Computed values

## Hf$_{5}$Ga$_{2}$N$_{3}$ in R$\bar{3}$m, #166, neutral vacant hafnium site (VHf) (site 3 of 3), 40-atom simulation cell
PBEsol results
DOS near E$_{F}$ (about ±0.4 eV): 0.340 states/eV per atom

## (010)-oriented TiCu$_{2}$ surface in Cmcm, #63, slab thickness = 6.8 Å
HSEsol results
DOS near E$_{F}$ (about ±0.4 eV): 0.450 states/eV per atom

## VW3N4 in Pmm2
HSE06 results
DOS near E$_{F}$ (about ±0.4 eV): 0.405 states/eV per atom

## TaWGeSi$_{3}$ in P4mm, #99
PBEsol results
DOS near E$_{F}$ (about ±0.4 eV): 0.239 states/eV per atom

## LaPt$_{4}$Ag in F$\bar{4}$3m, #216
BEEF-vdW results
DOS near E$_{F}$ (about ±0.4 eV): 0.586 states/eV per atom

## SnGeTe$_{3}$ in P$\bar{3}$1m, #162
HSE06 results
DOS near E$_{F}$ (about ±0.4 eV): 0.280 states/eV per atom

## Ca3ZnAl3Ge2 in P-62m
HSE06 results
DOS near E$_{F}$ (about ±0.4 eV): 0.262 states/eV per atom

## PdAgO$_{3}$ in Cmmm, #65
PBEsol results
remark: doubtful: the average over energy may be far from the value at the Fermi level itself, and can even change the other way
DOS near E$_{F}$ (about ±0.4 eV): 0.402 states/eV per atom

## Zr$_{2}$C in P$\bar{3}$m1, #164
HSEsol results
DOS near E$_{F}$ (about ±0.4 eV): 0.506 states/eV per atom

## MnFePd$_{3}$Ni$_{3}$ in P4mm, #99, neutral nickel-on-manganese antisite defect (NiMn), 32-atom simulation cell
PBEsol results
DOS near E$_{F}$ (about ±0.4 eV): 0.907 states/eV per atom
spin polarisation in the vicinity of the Fermi level: -36.71 %
M$_{tot}$ per cell: 34.93 Bohr magnetons
max. atomic spin moment m$_{s}$: 3.707 Bohr magnetons

## CaNi$_{2}$RuO$_{6}$ in R3, #146, osmium on the ruthenium site (OsRu), 1-in-4 replacement
r2SCAN results
remark: doubtful
DOS near E$_{F}$ (about ±0.4 eV): 0.246 states/eV per atom
spin polarisation in the vicinity of the Fermi level: 69.22 %
M$_{tot}$ per cell: 24 Bohr magnetons
max. atomic spin moment m$_{s}$: 1.704 Bohr magnetons

## TaIr$_{3}$Al$_{2}$ in P4/mmm, #123
SCAN results
DOS near E$_{F}$ (about ±0.4 eV): 0.287 states/eV per atom

## PdNiGe in P4/nmm, Mo substituting for Ni, 1 in 8
PBEsol results
DOS near E$_{F}$ (about ±0.4 eV): 0.456 states/eV per atom

## β1-Cu$_{3}$Al in Fm$\bar{3}$m, #225, rhodium on the copper site (RhCu) (next to 8 Cu), 1-in-24 replacement
TM results
DOS near E$_{F}$ (about ±0.4 eV): 0.272 states/eV per atom

## Sn$_{2}$Si$_{5}$C in Pm, #6
PBEsol results
DOS near E$_{F}$ (about ±0.4 eV): 0.280 states/eV per atom

## RuAgO$_{3}$ in Pmmm, #47, neutral vacant silver site (VAg), 30-atom simulation cell
HSE06 results
DOS near E$_{F}$ (about ±0.4 eV): 0.262 states/eV per atom